{"compound": "InAlP2 (P-4m2) with Mg on 6.25% of the In sites (6.8×10²⁰ cm⁻³)", "system": "ordered alloy, periodic array of neutral dopants, at the undoped r2SCAN lattice, no spin-orbit coupling", "method": "TASK on r²SCAN geometries", "remark": "not checked against measurements", "EV − EF [eV]": 0.203, "depth of EF below the CB edge [eV]": 2.797}
{"compound": "amorphous indium gallium oxide with an atomic In:Ga ratio of 1:1", "system": "O atom (bonded to 2 In and 1 Ga; 3.59 Å from the defect) at an O vacancy (charge +2; the missing O was bonded to 4 In; nearest metals In at 2.1 Å, In at 2.2 Å, In at 2.2 Å, In at 2.2 Å and Ga at 3.4 Å)", "method": "r2SCAN", "remark": "not checked against measurements; a learned potential made the glass; without the cell's charged background, about 0.2 eV higher per unit of positive charge; with the core hole its sign may differ", "initial-state O 1s core-level shift (CLS) from the mean O binding energy in the defect-free film [eV]": -0.10, "initial-state O 1s core-level binding energy shift relative to the same atom in the defect-free structure [eV]": 0.24}
{"compound": "initially clean bixbyite Y2O3(111) after adsorption of 0.5 HBr/nm²", "system": "periodic surface cell, 1.94 nm² in area", "method": "r²SCAN+rVV10", "Q_Bader (mean, before modification) of surface O that ends up bonded to 1 added H [e]": -1.44, "mean QTAIM (Bader) atomic charge of surface O in the modified surface, 1 added H attached [e]": -1.36, "dbb(O–Y), mean over intact back bonds, before modification, surface O bonded to 1 added H [Å]": 2.198, "final mean length of surviving O–Y back bonds at surface O coordinated by 1 added H [Å]": 2.400}
{"compound": "amorphous indium zinc oxide with an atomic In:Zn ratio of 1:1", "system": "Zn atom (bonded to 4 O; 3.29 Å from the defect) (the lower in coupling of 2 such) at an O vacancy with one H 2.0 Å away (charge -1; as H on metal; the missing O was bonded to 1 In and 3 Zn; the metals nearest to the vacant site are In at 1.6 Å, Zn at 1.9 Å, Zn at 2.1 Å, Zn at 2.6 Å and Zn at 3.3 Å)", "method": "LAK on r²SCAN geometries", "remark": "such values missed their lab check; a learned potential made the glass; it may ionize in a larger cell; metals trap two of the electrons, and in HSE06 such forms are almost never as stable as charge +1", "⁶⁷Zn quadrupolar coupling constant C_Q [MHz]": 18.8}
{"compound": "5-fold site of α-AlF3(01-12)", "system": "ligand transfer F* + SiCl4 → Cl* + SiFCl3, which hands Cl to a top Al atom (originally bonded to 5 F; already with 1 Cl in place of as many F), periodic surface cell, 1.92 nm² in area", "method": "rev-vdW-DF2//r²SCAN+rVV10", "remark": "not checked against measurements", "energy of the most strongly bound state found relative to the separated reactants [eV]": -1.02}
{"compound": "anatase O2Ti", "system": "H–Y complex (H_i–Y_Ti), charge +1, spin 1/2, about Cs symmetry, nucleus: O with 3 Ti at 1.92 to 2.00 Å, 2.67 Å from the atom with the most spin, mean of 2 alike", "method": "HSE06", "remark": "a lower, rearranged state exists; the sign means little, as η is near 1", "¹⁷O CQ [MHz]": 1.17, "η_EFG": 0.96}
{"compound": "gas-phase reaction MoCp2 + SiH(OSiH3)3 → MoH(Si(OSiH3)3)Cp2", "system": "second reactant: a molecular model of a hydride; surface modeled: silica", "method": "ωB97X-D3(BJ)", "Hirshfeld partial charge on the Mo atom of the first reactant [e]": 0.36, "second reactant's reacting H–Si bond length [Å]": 1.47, "H–Si Mayer bond order in the second reactant (reacting bond)": 0.97}
{"compound": "hexagonal La2O3", "space_group": "P-3m1, #164", "system": "Fe on the La site (Fe_La), charge +3, spin 2, about C1 symmetry, nucleus: La with 7 O at 2.32 to 2.79 Å, 3.44 Å from the atom with the most spin", "method": "PBEsol on HSE06 geometries", "remark": "hardly checked against measurements for such a metal; this charge is never the stable one; a lower, rearranged state exists; not a gapped ground state in this method; the isotropic part lacks core polarization", "isotropic hyperfine constant a_iso of ¹³⁹La [MHz]": 13.1, "anisotropic ¹³⁹La hyperfine coupling constant b (A∥ = a + 2b) [MHz]": 2.71}
{"compound": "gas-phase silylation MoHCp(CO)3 + Si2H6 → Mo(SiH3)Cp(CO)3 + SiH4", "method": "PBE0-D3(BJ)//ωB97X-D3(BJ)", "remark": "not checked against measurements", "reaction enthalpy ΔHr (298 K) [kJ/mol]": -39.5}
{"compound": "hydroxyl-covered monoclinic HfO2(-111) with OH densities of 2.3 nm⁻² (terminal) and 2.3 nm⁻² (bridging)", "system": "Mo atom (in MoO2; bonded to 2 O, and to 3 O of the surface) of the adsorbed product of the step O-H* + O-MoO2Cl* → (O)2MoO2* + HCl (earlier: MoO2Cl2 binds at O-H and loses Cl as HCl), adsorbate coverage of 0.76 per nm²", "method": "PBEsol ΔSCF on r²SCAN+rVV10 geometries", "remark": "its lab check passed, but had no case like this; its calibration, in a metal, may not carry over; the product may have lower forms; functionals disagree widely; less sure for a transition metal in a compound", "Mo 3d5/2 binding energy (referenced to the vacuum level of the adsorbate-free surface, calibrated to one measured line) [eV]": 236.53}
{"compound": "clean Ge(100)-p(2×2) with buckled dimers", "system": "surface Ge atom (bonded to 3 Ge, and to C of the adsorbate; 0.5 Å below the adsorbate-free surface's top heavy atom) beside intact adsorbed MgCp2, adsorbate coverage of 0.78 per nm²", "method": "PBEsol ΔSCF on r²SCAN+rVV10 geometries", "remark": "its lab check passed, but had no case like this; partly dissociated, with a bond stretched by over 18%; a 3p hole stands in for the 3d one", "Ge 3d5/2 binding energy (referenced to the vacuum level of the adsorbate-free surface, calibrated to one measured line) [eV]": 33.93, "XPS chemical shift of Ge 3d5/2 from the substrate component [eV]": 0.11}
{"compound": "cyclo-C(CH2CH2)CHCHCHCH adsorption structure on RuAl(110) with Al/Ru surface termination", "method": "rev-vdW-DF2", "shortest interfacial C–Ru bond, adsorbate C to surface Ru [Å]": 2.13, "shortest interfacial H–Ru bond, adsorbate H to surface Ru [Å]": 1.95, "shortest interfacial C–Al bond, adsorbate C to surface Al [Å]": 2.44, "carbon–hydrogen bond length in the adsorbate [Å]": 1.17, "maximum C-C bond length within the adsorbate [Å]": 1.55}